When the reaction OH* + OctSH → C8H17S* + H2O (OctSH = 1-octanethiol) on amorphous Al2O3 with 7.2 OH/nm² (2.22 nm² cell, gas at 10 Pa) is calculated with transition-state theory on rev-vdW-DF2//r2SCAN+rVV10 (remark: this method missed its lab check on sticking probabilities; a lower path may exist; one patch of a glass that a learned potential made; the slab has a lower form), the base-10 logarithm of the per-site net rate in s⁻¹ at 150 °C, assuming no competing reactions is -2.5, the base-10 logarithm of the per-site net rate in s⁻¹ at 250 °C, assuming no competing reactions is -2.7, the base-10 logarithm of the per-site net rate in s⁻¹ at 350 °C, assuming no competing reactions is -2.8 and the base-10 logarithm of the per-site net rate in s⁻¹ at 450 °C, assuming no competing reactions is -2.8.
We ran PBE0-D3(BJ)/SMD//B3LYP-D4 on the aqueous cleavage of the Si-C bond of Si(OH)3-CH2SiH3 (a cluster model of SiC or SiCO) by acid hydrolysis with H3O⁺ (6 further explicit waters, etchant at 1 mol/L, direct path with no adduct) (remark: this method missed its lab check; the change with temperature is unreliable; probably too high, as the hydronium must stay beside the bond) and found that its per-bond log10 TST rate (rate in s⁻¹) for 1 M etchant at T = 80 °C is -10.6 and its per-bond log10 TST rate (rate in s⁻¹) for 1 M etchant at T = 160 °C is -8.0.
When Ir_Ru in a-Ru50Zr50 (mean over sites) is calculated with PBEsol on r2SCAN geometries (remark: not checked against measurements; a learned potential made the glass; sites were chosen for an easy hop of the host's atom), the binding energy to a neighboring Ru vacancy (positive = attractive) is 0.02 eV and the ΔE‡ for the hop into a neighboring Ru vacancy is 1.12 eV.
When a Ga atom (bonded to 5 O; 3.88 Å from the defect) at interstitial H (charge +1; as a hydroxyl; nearest metals Zn at 2.3 Å, Ga at 2.5 Å, In at 2.7 Å, Zn at 2.8 Å and Ga at 3.0 Å) in amorphous mixed oxide of indium, gallium and zinc in the atomic proportions 1:2:1 is calculated with HSE06 on r2SCAN geometries (remark: such values missed their lab check; a learned potential made the glass; includes a lasting rearrangement of the glass), the NQCC C_Q for Ga-71 is 11.0 MHz.